First-principles data

WPt$_2$Cu in #65 by vdW-DF-cx+SOC → mean density of states in a window of roughly ±0.4 eV centred on E$_F$ 0.496 states/eV per atom